HSE06 run on monoclinic zirconium dioxide, vacancy–F complex (V_{O}–F_{O}), charge 0, spin 1/2, on the O site with 4 Zr at a mean 2.21 Å and the O site with 3 Zr at a mean 2.09 Å, about C1 symmetry, nucleus: Zr with 5 O at 2.11 to 2.23 Å and 1 F at 2.23 Å, with the most spin (remark: not checked against measurements) finished: quadrupole interaction constant eQV_zz/h for zirconium-91 = -42.0 MHz, EFG asymmetry (V_xx − V_yy)/V_zz = 0.11
PBEsol on HSE06 geometries run on HfZrO4 [Pc], interstitial O next to interstitial O, polar orthorhombic phase, Hf and Zr in alternate (001) planes, charge +1, spin 1/2, about C1 symmetry, nucleus: Zr with 7 O at 2.04 to 2.25 Å, 2.18 Å from the atom with the most spin (remark: this charge is never the stable one) finished: quadrupole interaction constant eQV_zz/h for zirconium-91 = -29.6 MHz, Voronoi spin population of the atom = -0.001 electrons